Computed values

With SevenNet-0 (machine-learned potential), we obtain for Al7PSb6 [No. 119] a bulk modulus of 54 GPa. With DFT (PBEsol), we obtain for Al3GaIn4Sb8 [No. 119] a bulk modulus of 48 GPa. With N12, we obtain for Cd2Hg2SeTe3 [Pmm2] a bulk modulus of 40 GPa. Calculations on SnAlMo10 [No. 12] with PET-MAD-S 1.6 (machine-learned potential) yield a bulk modulus of 187 GPa. Calculations on MoW2VSi8 [No. 123] with PET-OMat-S (machine-learned potential) yield a bulk modulus of 199 GPa. Calculations on MoGeP [P4/nmm] with HISS yield a bulk modulus of 198 GPa. With DFT (PBEsol), we obtain for MgCaNa2As2 [No. 115] a bulk modulus of 29 GPa. Calculations on AlZn2Rh4Ti [No. 123] with PET-OMat-S (machine-learned potential) yield a bulk modulus of 186 GPa.